Relaxed structures from a DFT study of these cases:
- the Cu-O pair (Cu on Mo's site and interstitial O) in Mo (Im-3m); 108-site supercell
- Cu on Mo's site in Mo (Im-3m); 108-site supercell
- interstitial O in Mo (Im-3m); 108-site supercell

They can include metastable forms, forms that only their symmetry keeps from distorting, and reference structures, such as a clean host or a free molecule. Many lattices were held, and may come from another functional. Learned potentials proposed many of the starting structures, and made any amorphous part.

A supercell with Cu in place of Mo and interstitial O (1 Cu, 107 Mo and 1 O atoms), relaxed in r2SCAN:
109
Lattice="0 -9.4647 -9.4647 9.4647 -9.4647 0 -9.4647 -9.4647 0" pbc="T T T"
Mo -3.141 -25.213 -9.451
Mo -0.014 -25.213 -9.451
Mo 3.144 -25.236 -9.463
Mo -6.31 -18.924 -9.463
Mo 3.155 -18.924 -9.463
Mo 3.166 -15.772 -9.463
O -1.577 -25.11 -7.887
Mo 1.571 -23.627 -7.887
Cu -1.577 -23.149 -7.887
Mo -4.739 -20.496 -7.887
Mo -1.577 -20.506 -7.887
Mo 1.585 -20.496 -7.887
Mo 4.731 -20.522 -7.887
Mo 7.887 -17.619 -7.887
Mo -7.887 -17.362 -7.887
Mo -4.736 -17.351 -7.887
Mo -1.577 -17.359 -7.887
Mo 1.581 -17.351 -7.887
Mo 4.732 -17.362 -7.887
Mo -4.741 -14.206 -7.887
Mo -1.577 -14.229 -7.887
Mo 1.586 -14.206 -7.887
Mo 4.739 -14.163 -7.887
Mo -1.577 -11.134 -7.887
Mo 1.579 -11.058 -7.887
Mo -0.014 -25.213 -6.324
Mo 0.047 -22.043 -6.262
Mo -6.31 -18.924 -6.311
Mo -3.155 -18.916 -6.309
Mo 0.001 -18.916 -6.309
Mo 3.155 -18.924 -6.311
Mo -6.321 -15.772 -6.311
Mo -3.159 -15.774 -6.306
Mo 0.004 -15.774 -6.306
Mo 3.166 -15.772 -6.311
Mo 6.324 -15.748 -6.324
Mo -6.3 -12.616 -6.307
Mo -3.156 -12.636 -6.309
Mo 0.001 -12.636 -6.309
Mo 3.145 -12.616 -6.307
Mo 6.262 -12.579 -6.262
Mo -3.165 -9.494 -6.299
Mo 0.01 -9.494 -6.299
Mo -1.577 -20.496 -4.725
Mo 1.583 -20.499 -4.727
Mo -4.74 -17.353 -4.724
Mo -1.577 -17.351 -4.729
Mo 1.586 -17.353 -4.724
Mo 4.743 -17.335 -4.743
Mo -7.893 -14.2 -4.738
Mo -4.738 -14.202 -4.727
Mo -1.577 -14.206 -4.724
Mo 1.583 -14.202 -4.727
Mo 4.738 -14.2 -4.738
Mo 7.887 -14.163 -4.739
Mo -1.577 -11.058 -4.731
Mo -4.741 -11.04 -4.724
Mo 1.586 -11.04 -4.724
Mo 4.727 -11.034 -4.727
Mo -1.577 -7.898 -4.732
Mo 1.567 -7.871 -4.743
Mo -3.154 -18.924 -3.155
Mo -0.001 -18.924 -3.155
Mo 3.155 -18.923 -3.155
Mo -6.31 -15.765 -3.155
Mo 3.155 -15.765 -3.155
Mo 6.311 -15.772 -3.166
Mo -6.31 -12.612 -3.155
Mo -3.158 -12.616 -3.165
Mo 0.003 -12.616 -3.165
Mo 3.155 -12.612 -3.155
Mo -3.154 -9.46 -3.155
Mo -0.001 -9.46 -3.155
Mo 3.155 -9.458 -3.155
Mo -0.002 -6.307 -3.166
Mo -3.153 -15.772 -3.144
Mo -0.002 -15.772 -3.144
Mo 6.307 -12.616 -3.145
Mo 0.003 -3.151 -3.145
Mo -1.577 -17.362 -1.578
Mo 1.567 -17.335 -1.567
Mo -4.727 -14.2 -1.572
Mo -1.577 -14.163 -1.571
Mo 1.572 -14.2 -1.572
Mo 4.727 -14.202 -1.583
Mo 7.887 -11.058 -1.579
Mo -7.879 -11.04 -1.586
Mo -4.738 -11.034 -1.583
Mo -1.577 -11.031 -1.585
Mo 1.583 -11.034 -1.583
Mo 4.724 -11.04 -1.586
Mo -4.74 -7.889 -1.586
Mo -1.577 -7.886 -1.581
Mo 1.586 -7.889 -1.586
Mo 4.743 -7.871 -1.567
Mo -1.577 -4.741 -1.586
Mo 1.583 -4.737 -1.583
Mo -3.202 -12.579 -0.047
Mo 0.047 -12.579 -0.047
Mo 3.165 -12.616 -0.003
Mo -3.155 -9.451 -0.001
Mo 0.001 -9.451 -0.001
Mo 6.299 -9.494 -0.01
Mo -3.159 -6.31 -0.004
Mo 0.004 -6.31 -0.004
Mo -3.156 -3.171 -0.001
Mo 0.001 -3.171 -0.001
Mo 3.145 -3.151 -0.003
Mo 0.01 -0.029 -0.01

A supercell with Cu in place of Mo and interstitial O (1 Cu, 107 Mo and 1 O atoms), relaxed in r2SCAN:
109
Lattice="0 -9.4647 -9.4647 9.4647 -9.4647 0 -9.4647 -9.4647 0" pbc="T T T"
Mo 3.152 -22.081 -9.462
Mo -6.317 -18.936 -9.455
Mo -3.155 -18.94 -9.456
Mo 0.004 -18.932 -9.462
Mo 3.148 -18.936 -9.464
Mo 9.458 -18.923 -9.454
Mo -6.32 -15.774 -9.456
Mo 0.006 -15.775 -9.457
Mo -3.155 -12.614 -9.457
Mo 0.007 -12.612 -9.459
Mo 3.161 -12.626 -9.454
Mo -3.157 -15.776 -9.434
Mo 1.522 -23.661 -7.887
Cu -1.437 -23.521 -7.887
Mo -1.577 -20.563 -7.887
Mo -4.724 -20.521 -7.887
Mo 1.575 -20.509 -7.887
Mo 4.728 -20.506 -7.887
Mo -4.739 -17.358 -7.887
Mo -1.576 -17.372 -7.887
Mo 1.579 -17.356 -7.887
Mo 4.69 -17.394 -7.887
Mo -7.901 -17.344 -7.887
Mo 7.893 -17.316 -7.887
O 6.146 -15.938 -7.887
Mo -4.752 -14.195 -7.887
Mo -1.576 -14.196 -7.887
Mo 1.592 -14.202 -7.887
Mo 4.768 -14.192 -7.887
Mo -1.582 -11.028 -7.887
Mo 1.579 -11.041 -7.887
Mo 0.024 -22.061 -6.274
Mo 3.152 -22.081 -6.312
Mo -3.155 -18.94 -6.319
Mo 0.004 -18.932 -6.312
Mo 3.148 -18.936 -6.311
Mo -6.32 -15.774 -6.319
Mo -3.157 -15.776 -6.34
Mo 0.006 -15.775 -6.317
Mo 3.14 -15.774 -6.284
Mo -3.155 -12.614 -6.317
Mo 0.007 -12.612 -6.316
Mo 3.161 -12.626 -6.32
Mo 6.298 -12.619 -6.287
Mo -3.155 -9.48 -6.284
Mo -0.007 -9.458 -6.32
Mo 3.148 -9.472 -6.319
Mo 0 -6.321 -6.287
Mo 6.324 -15.76 -5.97
Mo -4.74 -17.36 -4.754
Mo -1.573 -17.357 -4.756
Mo -4.738 -14.193 -4.756
Mo -1.572 -14.192 -4.75
Mo -1.572 -20.506 -4.729
Mo 1.578 -20.507 -4.727
Mo 1.581 -17.357 -4.728
Mo 4.73 -17.355 -4.697
Mo -7.887 -14.191 -4.729
Mo 1.58 -14.193 -4.736
Mo 4.724 -14.183 -4.687
Mo 7.905 -14.179 -4.71
Mo -4.737 -11.038 -4.728
Mo -1.573 -11.039 -4.736
Mo 1.583 -11.037 -4.729
Mo 4.736 -11.043 -4.737
Mo -1.563 -7.896 -4.687
Mo 1.577 -7.884 -4.737
Mo -3.157 -15.776 -3.27
Mo -3.151 -18.936 -3.177
Mo 0.003 -18.934 -3.157
Mo -6.317 -15.771 -3.177
Mo 0.004 -15.773 -3.177
Mo -6.315 -12.616 -3.157
Mo -3.153 -12.615 -3.177
Mo 0.007 -12.612 -3.169
Mo 3.15 -12.616 -3.153
Mo 0.003 -9.47 -3.153
Mo 3.151 -9.469 -3.163
Mo 3.148 -15.771 -3.133
Mo 6.311 -12.615 -3.133
Mo -6.314 -9.469 -3.147
Mo -3.151 -9.471 -3.133
Mo 0.004 -6.308 -3.133
Mo 0.007 -3.148 -3.141
Mo -3.157 -6.312 -3.039
Mo -1.563 -17.361 -1.623
Mo 1.577 -17.349 -1.573
Mo -4.741 -14.183 -1.623
Mo -1.559 -14.179 -1.6
Mo 1.578 -14.191 -1.581
Mo 4.727 -14.193 -1.554
Mo -7.882 -11.037 -1.581
Mo -4.729 -11.043 -1.573
Mo -1.572 -11.042 -1.581
Mo 1.578 -11.042 -1.583
Mo 4.727 -11.038 -1.581
Mo 7.891 -11.039 -1.574
Mo -4.74 -7.895 -1.556
Mo -1.573 -7.893 -1.554
Mo 1.581 -7.892 -1.581
Mo 4.73 -7.89 -1.613
Mo -1.572 -4.727 -1.56
Mo 1.58 -4.728 -1.574
Mo -3.141 -15.76 -0.34
Mo 0 -15.786 -0.023
Mo -3.166 -12.619 -0.023
Mo 0.024 -12.596 -0.036
Mo 6.31 -9.48 -0.026
Mo 3.14 -6.31 -0.026
